{"compound": "Li4OBr2", "space_group": "Fmmm", "method": "MACE-MPA-0 (machine-learned potential)", "atomic volume [Å³ per atom]": 15.6}
{"compound": "Mg2Zn3Se3Te2", "space_group": "Cm", "system": "neutral Te-on-Se antisite (site 3 of 3), 30-atom cell, from the pure elements", "method": "PBEsol", "defect formation enthalpy ΔHf [eV]": 0.86}
{"compound": "Pt7Cu5", "space_group": "Pmm2", "method": "MACE-MPA-0 (machine-learned potential)", "isotropic shear modulus μ (Hill approximation) [GPa]": 69.94, "aggregate Young's modulus Y (VRH) [GPa]": 188.3, "νH": 0.346}
{"compound": "SnTi2Hf2S10", "space_group": "C2/m", "system": "two-dimensional (2D) nanosheet, thickness of 2 layers", "method": "HSE12s", "computed band gap [eV]": 1.52}
{"compound": "Sc2TiMnSi2", "space_group": "P-4m2", "system": "neutral Mn interstitial, 24-atom cell", "method": "PBEsol", "remark": "doubtful", "maximum atomic displacement in the host lattice [Å]": 0.254}
{"compound": "AlCr4V", "system": "thin (101)-oriented layer, thickness ~8 Å, W replacing the outermost Cr atoms", "method": "PBEsol", "work function [eV]": 4.06}
{"compound": "Ga2FeY8", "space_group": "C2/m", "method": "PBEsol", "computed band gap [eV]": 0.00}
{"compound": "ordered AgCl0.5Br0.5 (1 1 0)", "space_group": "I-42d", "system": "t_film = 8.5 Å", "method": "MS2", "electron affinity (EA) [eV]": 4.68}
{"compound": "GaBaLiP2 (1 0 0)", "space_group": "C2/m", "system": "t_film = 10.8 Å", "method": "HSE06", "computed band gap [eV]": 1.21}
{"compound": "SrAg2InGa", "space_group": "Imm2", "method": "rMS-RPBEl", "average DOS within approximately ±0.2 eV of the Fermi level [states/eV per atom]": 0.460}
{"compound": "La4YSc3O12", "space_group": "P-1", "method": "PBEsol", "orientationally averaged effective hole mass (harmonic average) [m₀]": 1.460, "formation energy referenced to the Pnma phases of LaScO3 and LaYO3 [meV atom⁻¹]": 11.60}
{"compound": "ordered In0.25Ga0.75P0.5As0.5", "space_group": "Amm2", "system": "substitutional Se on the As site, site fraction 1/8", "method": "LDA", "remark": "doubtful: it includes the strain energy of another functional's geometry", "energy of substitution [eV]": 0.23}
{"compound": "CoV2", "space_group": "I4/mcm", "method": "r2SCAN", "atomic volume [Å³ per atom]": 12.4}
{"compound": "ZnNiPtHf (1 0 0)", "space_group": "I-4m2", "system": "t_film = 7.9 Å", "method": "r2SCAN", "mean nearest-neighbour (NN) spacing [Å]": 2.636, "separation of the film's two opposite outermost atomic planes [Å]": 6.335, "separation of the closest pair of atoms [Å]": 2.544}
{"compound": "NiAs-type SnAu", "system": "substitutional Ta on the Sn site, site fraction 1/16", "method": "r2SCAN", "average DOS within approximately ±0.4 eV of the Fermi level [states/eV per atom]": 0.402}
{"compound": "WSeTe", "space_group": "C2/m", "system": "two-dimensional (2D) nanosheet, thickness of 2 layers", "method": "HSE06+D3(BJ)", "computed band gap [eV]": 0.00}
{"compound": "RhTa (1 0 0)", "space_group": "Pmma", "system": "t_film = 6.8 Å", "method": "PBEsol", "surface energy per unit area [J m⁻²]": 2.62}
{"compound": "β-SrCN2 (11-20)", "system": "t_film = 3.9 Å", "method": "HSE06", "surface energy per unit area [J m⁻²]": 0.49}
{"compound": "Ti6RhNi5", "space_group": "C2/m", "method": "MACE-MPA-0 (machine-learned potential)", "atomic volume [Å³ per atom]": 13.8}
{"compound": "W3Mo3Al2", "space_group": "R32", "system": "(10-10) surface, 4.0 Å film", "method": "HSE06", "remark": "doubtful: it includes the strain energy of another functional's geometry", "surface energy per unit area [J m⁻²]": 2.95}
{"compound": "Ni3Pt3Co", "system": "thin (010)-oriented layer, film thickness ~7 Å, plane indexed on the ordered lattice, Ru replacing the outermost Pt atoms", "method": "PBEsol", "mean nearest-neighbour (NN) spacing [Å]": 2.476, "z_max − z_min of the atomic positions [Å]": 5.680, "distance from a substituted site to the nearest host atom in the film [Å]": 2.436}
{"compound": "IrRh2Ni5", "space_group": "I4/mmm", "method": "r2SCAN", "average DOS within approximately ±0.4 eV of the Fermi level [states/eV per atom]": 1.218, "spin polarisation near the Fermi level [%]": -39.19, "maximum atom-resolved spin moment [μB]": 0.948}
{"compound": "ScFrSe2", "space_group": "P6_3/mmc", "method": "r²SCAN+D3(BJ)+SOC", "orientationally averaged effective hole mass (harmonic average) [m₀]": 0.462}
{"compound": "Ga4Ni3CoY2", "space_group": "P-4m2", "system": "neutral Ni vacancy (4-fold site), 30-atom supercell, referenced to the pure elements", "method": "r2SCAN", "defect formation enthalpy ΔHf [eV]": 1.03}